Calculations on a Cu atom occupying an Ag lattice site in YAgAl4Ge2 [R-3m] (1/4 substitution) with PET-OMat-S (machine-learned potential) yield a substitution energy of -0.69 eV.